Computed values

Within transition-state theory on optB88-vdW//r2SCAN+rVV10, the reaction [C2F3O2]* + HfCl4 → Cl* + [C2F3O2]HfCl3* at a full inhibitor layer of CF3COOH (bound by CF3COOH → C2O2F3* + ½ H2; 6.3 per nm²) on Ru (0001), bare (surface cell area 1.57 nm², p = 10 Pa) (remark: not checked against measurements; from a constrained structure, not a true saddle; the top may be a constrained point on the way into the layer; with estimated vibrations) is found to have a log10 of the site-normalized net reaction rate in s⁻¹ at 150 °C, with competing channels neglected of -23.9, a log10 of the site-normalized net reaction rate in s⁻¹ at 250 °C, with competing channels neglected of -19.4 and a log10 of the site-normalized net reaction rate in s⁻¹ at 350 °C, with competing channels neglected of -16.3. Within transition-state theory on optB88-vdW//r2SCAN+rVV10, the reaction N-H* + Hf(MeCp)2Me(OMe) → N-Hf(MeCp)2(OMe)* + CH4 (Hf(MeCp)2Me(OMe) = methoxo(methyl)bis(methylcyclopentadienyl)hafnium) on Si(100)-2×1 fully covered by H–Si–Si–NH2 dimers with the same orientation along the row (surface cell area 1.18 nm², p = 10 Pa) (remark: r2SCAN+rVV10 missed its lab check on sticking probabilities; crowded by its periodic images) is found to have a log10 of the site-normalized net reaction rate in s⁻¹ at 150 °C, with competing channels neglected of -5.2, a log10 of the site-normalized net reaction rate in s⁻¹ at 250 °C, with competing channels neglected of -5.0, a log10 of the site-normalized net reaction rate in s⁻¹ at 350 °C, with competing channels neglected of -4.9 and a log10 of the site-normalized net reaction rate in s⁻¹ at 450 °C, with competing channels neglected of -4.7. The reaction O-H* + HfCl4 → O-HfCl3* + HCl at a full inhibitor layer of ethanol (bound by EtOH + OH* → C2H5O* + H2O; 3.4 per nm²) on Mo native oxide, modeled as a-MoO3 with 4.1 OH/nm² (surface cell area 1.46 nm², p = 10 Pa) was studied in transition-state theory on optB88-vdW//r2SCAN+rVV10 (remark: not checked against measurements; a structure isn't fully relaxed; from a constrained structure, not a true saddle; one patch of a glass that a learned potential made; the separated products may be too high; with estimated vibrations), where its log10 of the site-normalized net reaction rate in s⁻¹ at 150 °C, with competing channels neglected equals -1.1, its log10 of the site-normalized net reaction rate in s⁻¹ at 250 °C, with competing channels neglected equals 2.2 and its log10 of the site-normalized net reaction rate in s⁻¹ at 350 °C, with competing channels neglected equals 3.8. Within transition-state theory on r2SCAN+rVV10, the reaction Mo(CO)6 → Mo(CO)5* + CO at a full inhibitor layer of (dimethylamino)dimethyl(octyl)silane (bound by SiMe2(nOct)(NMe2) + H* → SiC10H23* + C2H7N; 2.8 per nm²) on amorphous SiO2 surface bearing 4.1 OH groups per nm² (surface cell area 1.45 nm², p = 10 Pa) (remark: not checked against measurements; a higher saddle may lie on the way; an unconfirmed saddle; one patch of a glass that a learned potential made; the separated products may be too high; the slab has a lower form; with estimated vibrations) is found to have a log10 of the site-normalized net reaction rate in s⁻¹ at 150 °C, with competing channels neglected of -26.1, a log10 of the site-normalized net reaction rate in s⁻¹ at 250 °C, with competing channels neglected of -21.2 and a log10 of the site-normalized net reaction rate in s⁻¹ at 350 °C, with competing channels neglected of -17.8. The reaction [C4H10O3Si]H* + RuO4 → [C4H10O3Si]ORuO2(OH)* at a full inhibitor layer of butyltrihydroxysilane (bound by Si(nBu)(OH)3 → SiC4H11O3* + ½ H2; 5.6 per nm²) on pristine (100) surface of TiN (surface cell area 1.78 nm², p = 10 Pa) was studied in transition-state theory on rev-vdW-DF2//r2SCAN+rVV10 (remark: not checked against measurements; with estimated vibrations), where its log10 of the site-normalized net reaction rate in s⁻¹ at 150 °C, with competing channels neglected equals -8.8, its log10 of the site-normalized net reaction rate in s⁻¹ at 250 °C, with competing channels neglected equals -7.3 and its log10 of the site-normalized net reaction rate in s⁻¹ at 350 °C, with competing channels neglected equals -6.2. Within transition-state theory on rev-vdW-DF2//r2SCAN+rVV10, the reaction [C4H9S]* + InMe3 → Me* + [C4H9S]InMe2 (InMe3 = trimethylindium) at a full inhibitor layer of butanethiol (bound by BuSH + OH* → C4H9S* + H2O; 3.3 per nm²) on amorphous HfO2 with 6.7 OH per nm² (1.19 nm² cell, gas at 10 Pa) (remark: not checked against measurements; from a constrained structure, not a true saddle; one patch of a glass that a learned potential made; the products lie above the transition state; the separated products may be too high; with estimated vibrations) is found to have a log10 of the site-normalized net reaction rate in s⁻¹ at 150 °C, with competing channels neglected of -3.5, a log10 of the site-normalized net reaction rate in s⁻¹ at 250 °C, with competing channels neglected of -3.2 and a log10 of the site-normalized net reaction rate in s⁻¹ at 350 °C, with competing channels neglected of -3.0. The reaction AlMe2(OiPr) → AlMe(OiPr)* + Me* (AlMe2(OiPr) = isopropoxodimethylaluminium) at a full inhibitor layer of butanethiol (bound by BuSH → C4H9S* + ½ H2; 6.1 per nm²) on W (110), bare (surface cell area 1.48 nm², p = 10 Pa) was studied in transition-state theory on rev-vdW-DF2//r2SCAN+rVV10 (remark: not checked against measurements; a higher saddle may lie on the way; from a constrained structure, not a true saddle; the inhibitors move aside, over an unknown barrier; the product can fall back, so it assumes a further step that takes 1 s; with estimated vibrations), where its log10 of the site-normalized net reaction rate in s⁻¹ at 150 °C, with competing channels neglected equals -50.6, its log10 of the site-normalized net reaction rate in s⁻¹ at 250 °C, with competing channels neglected equals -43.9 and its log10 of the site-normalized net reaction rate in s⁻¹ at 350 °C, with competing channels neglected equals -39.4. The reaction aniline → NHPh* + H* (by N-H scission) on Ge(100)-(2×1), with one H on each dimer atom (1.28 nm² cell, gas at 10 Pa) was studied in transition-state theory on ωB97M-V//r2SCAN+rVV10 (remark: r2SCAN+rVV10 missed its lab check on sticking probabilities; the product can fall back, so it assumes a further step that takes 1 s), where its log10 of the site-normalized net reaction rate in s⁻¹ at 150 °C, with competing channels neglected equals -11.9, its log10 of the site-normalized net reaction rate in s⁻¹ at 250 °C, with competing channels neglected equals -12.2, its log10 of the site-normalized net reaction rate in s⁻¹ at 350 °C, with competing channels neglected equals -12.4 and its log10 of the site-normalized net reaction rate in s⁻¹ at 450 °C, with competing channels neglected equals -12.5. Within transition-state theory on rev-vdW-DF2//r2SCAN+rVV10, the reaction HfCl4 → HfCl3* + Cl* at a full inhibitor layer of (dimethylamino)trimethylsilane (bound by SiMe3(NMe2) + H* → SiC3H9* + C2H7N; 2.8 per nm²) on wurtzite CoO(0001) with 5.7 bridging OH per nm² (a model of cobalt's native oxide) (1.40 nm² cell, gas at 10 Pa) (remark: not checked against measurements; a product has no bond to the surface, and might desorb; a surface atom is drawn up, over an unknown barrier; the product can fall back, so it assumes a further step that takes 1 s; this method nearly closes the oxide's gap; with estimated vibrations) is found to have a log10 of the site-normalized net reaction rate in s⁻¹ at 150 °C, with competing channels neglected of -17.8, a log10 of the site-normalized net reaction rate in s⁻¹ at 250 °C, with competing channels neglected of -14.6 and a log10 of the site-normalized net reaction rate in s⁻¹ at 350 °C, with competing channels neglected of -12.4. The reaction Ge-H* + MoOCl4 → Ge-Cl* + MoHOCl3 on Si0.5Ge0.5(100) whose mixed Si-Ge dimers bear OH on Si and H on Ge, on alternating sides of the row (surface cell area 1.22 nm², p = 10 Pa) was studied in transition-state theory on HSE06-D3(BJ)//r2SCAN+rVV10 (remark: r2SCAN+rVV10 missed its lab check on sticking probabilities; an electron probably moves on adsorption; its electronic state is in doubt; one random arrangement of the alloy; with estimated vibrations), where its log10 of the site-normalized net reaction rate in s⁻¹ at 150 °C, with competing channels neglected equals -0.7, its log10 of the site-normalized net reaction rate in s⁻¹ at 250 °C, with competing channels neglected equals 1.7, its log10 of the site-normalized net reaction rate in s⁻¹ at 350 °C, with competing channels neglected equals 3.3 and its log10 of the site-normalized net reaction rate in s⁻¹ at 450 °C, with competing channels neglected equals 3.9. The reaction Ru(tmm)(CO)3 → Ru(tmm)(CO)2* + CO* (Ru(tmm)(CO)3 = tricarbonyl(trimethylenemethane)ruthenium) at a full inhibitor layer of aniline (bound by aniline → C6H6N* + ½ H2; 3.7 per nm²), less one molecule per cell, on bare Cu(110) (1.08 nm² cell, gas at 10 Pa) was studied in transition-state theory on optB88-vdW//r2SCAN+rVV10 (remark: not checked against measurements; the inhibitors move aside, over an unknown barrier; the product can fall back, so it assumes a further step that takes 1 s; the top may be a constrained point on the way into the layer; with estimated vibrations), where its log10 of the site-normalized net reaction rate in s⁻¹ at 150 °C, with competing channels neglected equals -9.9, its log10 of the site-normalized net reaction rate in s⁻¹ at 250 °C, with competing channels neglected equals -10.7 and its log10 of the site-normalized net reaction rate in s⁻¹ at 350 °C, with competing channels neglected equals -11.1. The reaction [C6H5N]H* + Al(iBu)3 → [C6H5N]Al(iBu)2* + isobutane (Al(iBu)3 = triisobutylaluminium) at a full inhibitor layer of aniline (bound by aniline → C6H6N* + ½ H2; 2.6 per nm²) on Mo (110), bare (surface cell area 1.54 nm², p = 10 Pa) was studied in transition-state theory on optB88-vdW//r2SCAN+rVV10 (remark: not checked against measurements; with estimated vibrations), where its log10 of the site-normalized net reaction rate in s⁻¹ at 150 °C, with competing channels neglected equals -1.3, its log10 of the site-normalized net reaction rate in s⁻¹ at 250 °C, with competing channels neglected equals -1.7 and its log10 of the site-normalized net reaction rate in s⁻¹ at 350 °C, with competing channels neglected equals -2.0. Within transition-state theory on optB88-vdW//r2SCAN+rVV10, the reaction MoCl5 → MoCl4* + Cl* at a full inhibitor layer of aniline (bound by aniline → aniline*; 1.3 per nm²) on Ir (111), bare (surface cell area 1.59 nm², p = 10 Pa) (remark: not checked against measurements; with estimated vibrations) is found to have a log10 of the site-normalized net reaction rate in s⁻¹ at 250 °C, with competing channels neglected of 4.1, a log10 of the site-normalized net reaction rate in s⁻¹ at 400 °C, with competing channels neglected of 4.1 and a log10 of the site-normalized net reaction rate in s⁻¹ at 550 °C, with competing channels neglected of 4.0. The reaction [C7H5O2]* + MoCl5 → Cl* + [C7H5O2]MoCl4* at a full inhibitor layer of benzoic acid (bound by PhCOOH + OH* → C7H5O2* + H2O; 4.5 per nm²), less one molecule per cell, on amorphous Al2O3 with 7.2 OH per nm² (1.11 nm² cell, gas at 10 Pa) was studied in transition-state theory on optB88-vdW//r2SCAN+rVV10 (remark: not checked against measurements; a chelated product may be lower; a product has no bond to the surface, and might desorb; from a constrained structure, not a true saddle; one patch of a glass that a learned potential made; other bonds change too; the product can fall back, so it assumes a further step that takes 1 s; the slab has a lower form; with estimated vibrations), where its log10 of the site-normalized net reaction rate in s⁻¹ at 250 °C, with competing channels neglected equals -15.3, its log10 of the site-normalized net reaction rate in s⁻¹ at 400 °C, with competing channels neglected equals -15.0 and its log10 of the site-normalized net reaction rate in s⁻¹ at 550 °C, with competing channels neglected equals -14.8. Within transition-state theory on optB88-vdW//r2SCAN+rVV10, the reaction Mo(C6H6)2 → C12H11Mo* + H* (by C-H scission, on the surface's metal atoms) on clean c-TaN(100), distorted (surface cell area 1.54 nm², p = 10 Pa) (remark: r2SCAN+rVV10 missed its lab check on sticking probabilities; a lower, reacted state exists; a structure isn't fully relaxed; its electronic state is in doubt; the ideal slab's distortion is peculiar to this cell; the saddle may be that of another motion; with estimated vibrations) is found to have a log10 of the site-normalized net reaction rate in s⁻¹ at 150 °C, with competing channels neglected of -8.6, a log10 of the site-normalized net reaction rate in s⁻¹ at 250 °C, with competing channels neglected of -7.1, a log10 of the site-normalized net reaction rate in s⁻¹ at 350 °C, with competing channels neglected of -6.1 and a log10 of the site-normalized net reaction rate in s⁻¹ at 450 °C, with competing channels neglected of -5.3. Within transition-state theory on ωB97M-V//r2SCAN+rVV10, the reaction [C9H21NO3Si]H* + HfCl4 → [C9H21NO3Si]HfCl3* + HCl at a full inhibitor layer of (3-aminopropyl)triethoxysilane (bound by APTES → SiC9H22NO3* + H*; 1.7 per nm²), less one molecule per cell, on NH2/NH-terminated amorphous Si3N4 (4.3 NH2/nm², 4.3 NH/nm²) (surface cell area 1.16 nm², p = 10 Pa) (remark: not checked against measurements; its edge-sharing tetrahedra may be unusually reactive; no saddle was found; one patch of a glass that a learned potential made; the products lie above the transition state; the slab has a lower form; with estimated vibrations) is found to have a log10 of the site-normalized net reaction rate in s⁻¹ at 150 °C, with competing channels neglected of -9.3, a log10 of the site-normalized net reaction rate in s⁻¹ at 250 °C, with competing channels neglected of -4.3 and a log10 of the site-normalized net reaction rate in s⁻¹ at 350 °C, with competing channels neglected of -1.0.